Computed values

- Mn$_{3}$CoCu$_{2}$Al$_{6}$ intermetallic (No. 10), under 4.5 GPa: PBE net moment 0.52 μB/atom
- chromium tantalum selenide CrTaSe$_{4}$, atomically thin sheet: HSEsol net moment 0.48 μB/atom
- manganese aluminum carbide Mn$_{2}$AlC$_{2}$ (No. 65): PBEsol net moment 0.14 μB/atom
- MnCoAlSn (F-43m): PBEsol net moment 1.07 μB/atom
- iron titanium oxide Fe$_{2}$Ti$_{2}$O$_{7}$ (No. 12): PBE+U net moment 0.00 μB/atom
- Ru$_{3}$Co$_{2}$ intermetallic (No. 164): PBE net moment 0.52 μB/atom
- Co$_{2}$Ni intermetallic (No. 164): rSCAN net moment 1.42 μB/atom
- bismuth vanadium sulfide BiVS$_{4}$ (No. 187), +2.4% strain applied along the [11-20] axis: PBE+D3(BJ) net moment 0.14 μB/atom